DFT results

α-cristobalite SiO₂(101) surface with 4.9 single silanol groups per nm², N atom (in C8H19HfN2; bonded to 2 C and Hf; accepting an H bond from O) of the adsorbed product of the step O-Hf(NEt2)3* → O-Hf(NEt2)(NEtCHMe)* + HNEt2 (earlier: Hf(NEt2)4 binds at O-H and loses NEt2 as HNEt2), coverage 0.61 × 10¹⁴ cm⁻² | r2SCAN on r2SCAN+rVV10 geometries (remark: the product may have lower forms) | Q_Bader of N (ground state) -1.29 e | Bader charge on N in the core-hole state, including the charge of the hole -1.20 e | number of electrons gained by the adsorbate on core-hole formation from Bader analysis, which overestimates the charge transfer 0.17
amorphous Si3N4 with 4.3 NH2 and 4.3 NH per nm², surface N atom (bonded to H and 2 Si; 3.5 Å below the adsorbate-free surface's top heavy atom) beside reacted MoF6 (split into F5Mo (on N) and F (on Si)), coverage 0.86 per nm² | r2SCAN on r2SCAN+rVV10 geometries (remark: one small patch, and a learned potential made the glass; the surface is metastable, as it has a lower form; other products may be lower) | Q_Bader of N (ground state) -1.93 e | Bader charge on N in the core-hole state, including the charge of the hole -1.56 e
wurtzite AlN (P63mc), Zn on Al's site, charge -1 | r2SCAN | 4-atom average of the N net atomic charge (Bader) at 2.0 Å from the defect center -2.26 e | 12-atom average of the Al net atomic charge (Bader) at 3.1 Å from the defect center 2.41 e | Bader partial charge q on one nitrogen atom lying 3.1 Å from the defect center -2.41 e
TiN(111) slab capped by a complete O plane in place of the next N plane, with one O–H bond per three capping O atoms, N atom (in C6H16N, which has no bond to the surface; bonded to H and 3 C; donating an H bond to O) of reacted NEt3 (turned into C6H16N (with H from the slab, with no bond to the surface)), coverage 1.08 × 10¹⁴ cm⁻² | r2SCAN on r2SCAN+rVV10 geometries (remark: an idealized termination; other products may be lower; the hole is probably overscreened in this small cell; a charge-transfer final state, so the main line may lie higher) | Bader charge on N in the core-hole state, including the charge of the hole -1.16 e | number of electrons gained by the adsorbate on core-hole formation from Bader analysis, which overestimates the charge transfer 0.49